First-principles data

Calculations on a Bi_Dy center in bixbyite dysprosium oxide (lattice site of multiplicity 8 and Wyckoff letter a, bonded to 6 O, bond lengths averaging 2.28 Å) with hybrid DFT (HSE06) yield a distance from the Bi atom to its nearest neighbour, O (charge +2) of 2.11 Å, a displacement of the Bi atom from the lattice site (charge +2) of 0.00 Å, a distance from the Bi atom to its nearest neighbour, O (charge 0) of 2.34 Å, a displacement of the Bi atom from the lattice site (charge 0) of 0.00 Å, a distance from the Bi atom to its nearest neighbour, O (charge -2) of 2.31 Å and a displacement of the Bi atom from the lattice site (charge -2) of 0.74 Å.